{"formula": "Tl2MnSnTe4", "sg": "I-42m", "xc": "r²SCAN+SOC", "m_orb(Mn) for M ∥ c [μ_B]": 0.026, "orbital magnetic moment of manganese with spins along the a axis [μ_B]": 0.028}
{"formula": "Hf3Au4", "sg": "I4/mmm", "xc": "r²SCAN", "number of interstitial electrons per formula unit": 0.09}
{"formula": "LaIrGa2", "sg": "P21/m", "case": "193Ir Mössbauer spectrum", "xc": "r²SCAN", "electric quadrupole splitting at the iridium nucleus [mm/s]": 3.57, "EFG tensor eigenvalue Vzz for Ir [×10²¹ V/m²]": 21.9, "EFG asymmetry parameter η at the Ir site": 0.60}
{"formula": "CdZn2Se3", "sg": "No. 9", "xc": "r²SCAN+rVV10 and r²SCAN", "polaron-renormalised hole mass [m₀]": 0.83}
{"formula": "AgScP2O7", "sg": "No. 5", "xc": "r²SCAN", "rms displacement u_rms of P along [100] at T = 298 K [Å]": 0.067, "u_rms(P) along b at 298 K [Å]": 0.073, "u_rms of P along c at 298 K [Å]": 0.067, "rms displacement u_rms of O along [100] at T = 298 K [Å]": 0.097, "u_rms(O) along b at 298 K [Å]": 0.094, "u_rms of O along c at 298 K [Å]": 0.097}
{"formula": "cobaltic fluoride (CoF3)", "sg": "No. 152", "xc": "r²SCAN+U", "formation enthalpy [eV atom⁻¹]": -2.12, "lab value": "CoF3 (R-3c): formation enthalpy = -2.01 eV/atom (298 K)"}
{"formula": "SrY2Si3O10", "sg": "P-1", "case": "electrons", "xc": "r²SCAN+SOC", "Seebeck coefficient (1e+21 cm⁻³ doping, 600 K) [μV K⁻¹]": -8}
{"formula": "SrSnTeO6", "sg": "No. 149", "case": "Sn_Sr defect, in the growth that favours it most", "xc": "r²SCAN with HSE06 band edges", "remark": "further charges may be stable", "formation energy in the +1 charge state with the Fermi level at the valence band maximum [eV]": 0.19}
{"formula": "Ni2RuIrAl4", "sg": "No. 166", "xc": "r²SCAN", "B/G ratio": 2.92, "shear-wave speed cs [km s⁻¹]": 2.82, "vm [km s⁻¹]": 3.17, "Debye temperature θD [K]": 405}
{"formula": "ordered In0.5Al0.5Sb", "sg": "No. 160", "case": "Mn_In defect, in the growth that favours it most", "xc": "r²SCAN+rVV10 with HSE06 band edges", "remark": "further charges may be stable", "defect formation energy at mid-gap [eV]": 0.52}
{"formula": "monolayer Bi2Se3 on Al(111)", "xc": "r²SCAN+rVV10 with HSE06 band edges", "remark": "this method failed a lab check: a barrier's change between two contacts, against spectra", "electron Schottky barrier [eV]": -0.976, "hole Schottky barrier [eV]": 1.748}
{"formula": "Ag2SnGeS4", "sg": "Pmn21", "case": "Sb on Ge's site", "xc": "HSE", "(+1/-1) level relative to the valence band maximum [eV]": 1.17, "(+1/-1) level's depth below the conduction band minimum [eV]": 1.02}